{"compound": "(101) surface of α-cristobalite SiO2 with a single-silanol density of 4.9 nm⁻²", "system": "surface O atom (bonded to Si, and to Zr of the adsorbate; 0.4 Å below the adsorbate-free surface's top heavy atom) beside the adsorbed product of the step O-Zr(C5H5)(NMe2)2* + H2O → O-Zr(C5H5)(NMe2)(OH)* + HNMe2 (earlier: ZrCp(NMe2)3 binds at O-H and loses NMe2 as HNMe2), coverage = 0.61/nm2", "method": "r2SCAN on r2SCAN+rVV10 geometries", "remark": "the product may have lower forms", "Bader atomic charge q(O) in the electronic ground state [e]": -1.49, "Bader charge of O with the core hole (hole charge included) [e]": -0.86}